Calculated properties

| Compound | Symmetry | Theory | Result |
|---|---|---|---|
| TaNb14Pd | Cmmm | DFT (r2SCAN) | bulk modulus 180 GPa |
| BaZnIn2Sn | Imm2, #44 | DFT (r2SCAN) | elastic constant (C44) 27.7 GPa; elastic constant (C55) 25.0 GPa; elastic constant (C66) 27.5 GPa |
| GdAgS2 | P41212 | DFT (r2SCAN) | shear modulus 23.4 GPa; Young's modulus 61.2 GPa; Poisson ratio 0.31; density 5.86 g/cm³; hydrostatic bulk modulus 46.2 GPa; universal anisotropy index 1.4 |
| Rb2BaPbBr6 | P21/c, #14 | r2SCAN+rVV10 | formation energy -1.85 eV per atom |
| Sc2Co2Zn | C2/c, #15 | DFT (r2SCAN) | bulk modulus 101 GPa |
| Sc6C2O | Pnnm | DFT (r2SCAN) | formation energy -1.06 eV per atom |
| AgB2AsO6 | C2/c, #15 | hybrid DFT (HSE06) | computed least direct gap 3.45 eV; computed band gap with spin-orbit coupling 3.39 eV |
| Na2CeCdO4 | P2/m, #10 | DFT (r2SCAN) | field gradient Vzz (Ce) 14.8 ×10²¹ V/m²; field gradient's asymmetry (Ce) 0.14; field gradient Vzz (Cd) 4.29 ×10²¹ V/m²; field gradient's asymmetry (Cd) 0.44 |
| Ca2Rh3Bi4 | Fmmm, #69 | DFT (r2SCAN) | quadrupole coupling size (Bi) 480 MHz; highest NQR line (Bi) 79.9 MHz |
| La2SnN | Cccm, #66 | r2SCAN+rVV10 | plasma frequency 2.91 eV; rms Fermi velocity 5.00 ×10⁵ m/s; resistivity times mean free path 30.9 ×10⁻¹⁶ Ω m²; lowest plasma frequency 1.64 eV; highest plasma frequency 3.72 eV; resistivity times mean free path along best axis 20.4 ×10⁻¹⁶ Ω m² |
| La2Ni16Al | R3m | DFT (r2SCAN) | log moment slope with log volume 1.94; hydrostatic bulk modulus 153 GPa |
| TiTaGaC | P63mc, #186 | DFT (r2SCAN) | resistivity times mean free path along worst axis 21.6 ×10⁻¹⁶ Ω m² |
| Sc2V4Ge3C3 | C2/c | DFT (r2SCAN) | volume 13.0 Å³ per atom |
| La2Pt3ZnGe4 | P-4m2, #115 | DFT (r2SCAN) | states at the Fermi level per eV per atom of its element (La 5d) 0.48; states at the Fermi level per eV per atom of its element (La 4f) 0.098; states at the Fermi level per eV per atom of its element (Pt 5d) 0.22; states at the Fermi level per eV per atom of its element (Zn 3d) 0.011; states at the Fermi level per eV per atom of its element (Ge 4s) 0.057; states at the Fermi level per eV per atom of its element (Ge 4p) 0.30 |
| RbFeSeS | Immm, #71 | hybrid DFT (HSE06) | computed band gap 2.26 eV |
| CdZnSeS | P3m1, #156 | DFT (r2SCAN) | mean Bader charge (Cd) 0.82 e; mean Bader charge (Zn) 0.95 e; mean Bader charge (Se) -0.82 e; mean Bader charge (S) -0.96 e |
| NbW | P4/nmm, #129 | DFT (r2SCAN) | volume 16.8 Å³ per atom |
| CsLi2Cd2Cl7 | I4/mmm | r2SCAN+rVV10 | distance to the next valence band 0.00 eV |
| U2SnS6 | C2/m, #12 | r2SCAN+rVV10 | energy above hull 152 meV/atom; cohesive energy 4.99 eV/atom; density 4.99 g/cm³; formation energy with spin-orbit coupling -1.239 eV/atom |
| Ce2PrTbN4 | P2/m, #10 | DFT (r2SCAN) | volume 16.3 Å³ per atom |
| Na3P3O9·6H2O | P-1, #2 | hybrid DFT (HSE06) | computed least direct gap 7.14 eV; computed band gap with spin-orbit coupling 7.11 eV |
| TlCd2NpO6 | R3, #146 | DFT (r2SCAN) | energy above hull 138 meV/atom; cohesive energy 4.33 eV/atom; density 8.13 g/cm³; formation energy with spin-orbit coupling -1.788 eV/atom |
| Pb2Sn3Se6 | C2/m, #12 | r2SCAN+rVV10 | volume 29.0 Å³ per atom |
| MnAs2 | Pnnm | DFT (r2SCAN) | volume 18.5 Å³ per atom |